ωB97X-D3(BJ) run on gas-phase protolysis MgCp2 + HCOOH → Mg(HCOO)Cp + CpH finished: distance between the newly bonded Mg and O atoms in the first product = 2.03 Å, MBO of the newly formed Mg–O bond in product 1 = 0.90, q_Mg (Hirshfeld, product 1) = 0.57 e, length of the newly formed H–C bond in the second product = 1.11 Å, MBO of the newly formed H–C bond in product 2 = 0.92